intermetallic NbCo₃Al₂ in P4/mmm, at 20 GPa; DFT-r2SCAN; a 2.708 Å; c-axis length 9.150 Å; ρ 8.013 g/cm^3; average nearest-neighbor distance ⟨d_NN⟩ 2.407 Å; shortest Nb–neighbor distance in the first coordination shell 2.612 Å; d_max from Nb to its first coordination shell 2.708 Å
CGeSi₆ in Pm; DFT (LDA); DOS within ~0.4 eV of E_F 0.104 states/eV per atom; frequency of the highest optical mode at Γ in the computed cell 700.1 1/cm; mixing enthalpy with respect to P2/m GeSi₃ and P2/m CSi₃ 22.08 meV per atom